- Cs6PdI4 (#167), (13-41)-oriented surface: r²SCAN+rVV10 (remark: perhaps lowered by a distortion) surface energy 0.21 J/m2
- Sc8RhTi31N40 (#83): r2SCAN volume 9.8 Å³/atom
- CuNbO4 (#13): r2SCAN density 5.80 g/cm³, energy above competing phases 73 meV/atom, cohesive energy 5.49 eV/atom
- ZnCrO4 (I-4): r2SCAN net moment 0.00 μB/atom
- Ba2MgH2Se2 (#139): HSE06 theoretical band gap 3.09 eV
- RaAc5Sb2Te4 (#123): r²SCAN+rVV10 energy of formation -1.72 eV/atom
- Zn8(NH2)3(OH)2F11 (#6): derived from HSE06, and from the study of self-trapping (r²SCAN+rVV10, with the carrier's self-interaction removed), with any spin-orbit correction theoretical band gap, with any spin-orbit shift, less the depth of the self-trapped hole's level 2.96 eV
- LaBO3 (R-3c), (01-18) surface: r²SCAN+rVV10 (remark: a learned potential puts a cut that couldn't be used 0.29 J/m² lower) semilocal ionisation energy 5.11 eV, semilocal electron affinity -0.03 eV
- Rb2ZnSnO4 (Pca21), (101) surface: r2SCAN surface energy 0.58 J/m2
- Mn5Si3-type Y5Si3, (10-12)-oriented surface: r2SCAN work function 3.39 eV; vs measured: Y5Si3 (P63/mcm): work function = 3.5 eV
- Pr5Pt2Bi (#140): PBEsol bulk modulus 60 GPa
- Cu3VO4 (#15): r²SCAN+U density 5.53 g/cm³, energy above competing phases 36 meV/atom
- sarcopside Fe3(PO4)2 (P21/c): r²SCAN+U density 3.91 g/cm³, energy above competing phases -26 meV/atom; vs measured: density = 3.94 g/cm³ (sarcopside, calculated from X-ray cell)
- K2La2Zr3O10 (#14): r2SCAN shear modulus 49 GPa, Young's modulus 128 GPa
- CaPb2CdTe2O12 (#147): r²SCAN+rVV10 volume 13.5 Å³/atom
- AgTaTeO6 (#13): r2SCAN energy of formation -1.65 eV/atom
- Cu2MgSiSe4 (#31): HSE06 theoretical least direct gap 2.11 eV, theoretical band gap with spin-orbit coupling 2.08 eV, density 4.61 g/cm³, energy above competing phases -16 meV/atom; vs measured: density = 4.676 g/cm³ (orthorhombic, single crystal, calculated from X-ray cell)
- Sc2Zr4GeSe12 (#12): r2SCAN volume 26.2 Å³/atom
- Bi2SF4 (#164): r²SCAN+rVV10 net moment 0.00 μB/atom
- W3Sn (#129): r2SCAN net moment 0.00 μB/atom
- Lu2BiO3Cl3 (#11): PBE0 energy of formation -2.54 eV/atom
- K2ZrSnTe4 (#13): r2SCAN electronic permittivity by r2SCAN 10.52
- Na3BO3 (#14), point defect F(O): the study of a defect in HSE06 (on r²SCAN's structures) dopant donor level below the conduction-band bottom, by HSE06 0.73 eV, defect's acceptor level by HSE06, above the valence-band top 4.15 eV, defect's deepest level by HSE06, from the nearer band edge 0.73 eV
- CaAg6O8 (#200): r2SCAN bulk modulus 133 GPa
- LiNiSn (#11), (001)-oriented surface, spin polarization neglected: r2SCAN surface energy 0.87 J/m2
- W2ReSi6 (Fmmm): r2SCAN volume 13.3 Å³/atom
- Ni8OSe15 (#1): HSEsol density 6.47 g/cm³, energy above competing phases 88 meV/atom
- V2O5 (#85), (001)-oriented surface: r²SCAN+D4 ionization energy 8.56 eV
- Cs2MgHg2S4 (#72), (010)-oriented surface: r²SCAN+rVV10 ionization energy 5.16 eV
- Cu7GaAl6O14 (#12): HSE06 theoretical band gap 3.29 eV
- Cs2Cu2TiGeO6 (#13): an optimally tuned hybrid (PBE-based, with a spin-orbit correction) theoretical excess of the least direct gap over the band gap, by the optimally tuned hybrid 0.24 eV
- La2SnO (#129): r²SCAN+rVV10 shear modulus 32 GPa, Young's modulus 85 GPa